Calculated properties

compound, functional, Eckart κ(T) for the highest transition state at T = 100 °C, Eckart κ(T) for the highest transition state at T = 200 °C, Eckart κ(T) for the highest transition state at T = 300 °C, Eckart κ(T) for the highest transition state at T = 400 °C
the gas-phase protolysis WO2Cl2 + PH3 → WO2(PH2)Cl + HCl, ωB97M-V//ωB97X-D3(BJ), 1.4, 1.2, 1.2, 1.1